DFT results

According to r2SCAN+U, MnFeSbO₆ in P4₂nm, no. 102 has an electron effective mass in the ab plane of 2.6 m0 and an electron effective mass along c of 12 m0. According to r2SCAN+U+rVV10, NaCrGe₂Cl₈ in P-1, no. 2 has an effective mass of electrons at an angle of 13° to [1−10] of 2.4 m0, an electron effective mass at 21° from the normal to the ab plane of 11 m0 and an effective mass of electrons at an angle of 19° to [11−1] of 20 m0. According to r2SCAN, Li3PtRh3O8 in R-3m has an electron effective mass in the ab plane of 1.1 m0 and an electron effective mass along c of 1.5 m0. At the r2SCAN+rVV10 level, Al(SeH)Se in Pma2, no. 28 shows an electron effective mass along the b axis of 0.47 m0, an electron effective mass along a of 1.1 m0 and an electron effective mass along c of 1.5 m0. At the r2SCAN+U level, Rb₂CrCl₅·H₂O in Pnma, no. 62 shows an electron effective mass along the b axis of 2.6 m0, an electron effective mass along a of 16 m0 and an electron effective mass along c of 24 m0. According to r2SCAN, CaAg₆F₈ in R-3, no. 148 has an electron effective mass in the ab plane of 0.51 m0 and an electron effective mass along c of 0.62 m0. According to r2SCAN+U, FeSnSbO₆ in P4₂nm, no. 102 has an electron effective mass in the ab plane of 23 m0 and an electron effective mass along c of 2.1 m0. According to r2SCAN+rVV10, C₅H₆AgNO₃ in P2₁, no. 4 has an effective mass of electrons at an angle of 15° to the normal of the (100) plane of 2.5 m0, an electron effective mass along the b axis of 2.8 m0 and a me* at 15° from c of 3.7 m0. According to r2SCAN+rVV10, Cs6SI2Cl2 in C2/m has an electron m* at 18° relative to the a axis of 0.51 m0, an electron effective mass along the b axis of 0.53 m0 and an electron effective mass at 18° from the normal to the ab plane of 0.57 m0. At the r2SCAN level, Ca₂AsH in P4/nmm, no. 129 shows an electron effective mass in the ab plane of 0.71 m0 and an electron effective mass along c of 0.47 m0. At the r2SCAN+rVV10 level, Tl₂HgNpCl₆ in R3, no. 146 shows an electron effective mass in the ab plane of 32 m0. According to r2SCAN, CaAgAsO₄ in Cmcm, no. 63 has an electron effective mass along c of 0.30 m0, an electron effective mass along the b axis of 0.42 m0 and an electron effective mass along a of 0.49 m0. According to r2SCAN+rVV10, Rb₂AcBiSe₄ in P2/m, no. 10 has an electron effective mass along the b axis of 0.17 m0, an effective mass of electrons at an angle of 13° to [101] of 0.67 m0 and an effective mass of electrons at an angle of 8° to [10−1] of 1.6 m0. At the r2SCAN+rVV10 level, C₁₁H₁₅N₃O₆S in P2₁, no. 4 shows an electron effective mass along a of 3.6 m0 and an electron effective mass along the b axis of 19 m0. According to r2SCAN+rVV10, CsAgIn₂Cl₈ in R-3, no. 148 has an electron effective mass in the ab plane of 0.47 m0 and an electron effective mass along c of 0.62 m0. At the r2SCAN level, Y(SH)3 in P63/m shows an electron effective mass in the ab plane of 0.65 m0 and an electron effective mass along c of 0.48 m0. According to r2SCAN+U+rVV10, Ag₃VCl₇ in Cm, no. 8 has an electron effective mass along the b axis of 2.6 m0 and an electron effective mass along a of 4.0 m0. At the r2SCAN level, ErYCu₂O₄ in P-3m1, no. 164 shows an electron effective mass in the ab plane of 0.82 m0 and an electron effective mass along c of 0.81 m0. According to r2SCAN+rVV10, TlErGeBr₆ in P312, no. 149 has an electron effective mass in the ab plane of 1.4 m0 and an electron effective mass along c of 0.86 m0. According to r2SCAN, Sr2GdCu2GaO7 in Ima2 has an electron effective mass along c of 0.69 m0, an electron effective mass along the b axis of 0.69 m0 and an electron effective mass along a of 44 m0. According to r2SCAN, RbMgGaF₆ in Imma, no. 74 has an electron effective mass along the b axis of 0.54 m0, an electron effective mass along c of 0.57 m0 and an electron effective mass along a of 0.57 m0. At the r2SCAN level, RaAm(PO₄)₂ in C2/c, no. 15 shows an electron effective mass along c of 3.0 m0 and an electron effective mass along the b axis of 6.0 m0. According to r2SCAN, Zr₂FePdSb₂ in I-42d, no. 122 has an electron effective mass in the ab plane of 1.0 m0 and an electron effective mass along c of 1.4 m0. According to r2SCAN+rVV10, TlPuBr₅ in C2/c, no. 15 has a me* at 8° from c of 11 m0 and an electron effective mass along the b axis of 23 m0. According to r2SCAN+U, NaCu₂UBr₈ in P-1, no. 2 has an effective mass of electrons at an angle of 10° to the normal of the (100) plane of 5.1 m0 and an effective mass of electrons at an angle of 8° to [01−1] of 8.5 m0. According to r2SCAN+U, Ca₃Fe₄Mo₆O₂₄ in P-1, no. 2 has an effective mass of electrons at an angle of 25° to [1−11] of 5.4 m0, an effective mass of electrons at an angle of 14° to [011] of 9.1 m0 and an effective mass of electrons at an angle of 5° to [110] of 17 m0. At the r2SCAN+rVV10 level, K4InCl5 in C2/m shows an electron effective mass along the b axis of 0.72 m0, an electron m* at 4° relative to the a axis of 6.5 m0 and an electron effective mass at 4° from the normal to the ab plane of 35 m0. At the r2SCAN+U level, Li₄CoSiO₆ in C2, no. 5 shows an effective mass of electrons at an angle of 17° to the normal of the (100) plane of 7.4 m0, an electron effective mass along the b axis of 23 m0 and a me* at 17° from c of 25 m0. According to r2SCAN+rVV10, Rb₃La₃USe₈ in R-3m, no. 166 has an electron effective mass in the ab plane of 13 m0. At the r2SCAN level, CaZrGe2O7 in C2 shows a me* at 20° from c of 0.45 m0, an effective mass of electrons at an angle of 20° to the normal of the (100) plane of 0.54 m0 and an electron effective mass along the b axis of 0.64 m0. At the r2SCAN+rVV10 level, NaPmSe₂ in R-3m, no. 166 shows an electron effective mass in the ab plane of 0.44 m0 and an electron effective mass along c of 0.62 m0. At the r2SCAN level, Cd₂PdNpO₆ in C2/m, no. 12 shows an electron effective mass along c of 1.0 m0 and an electron effective mass along the b axis of 1.2 m0.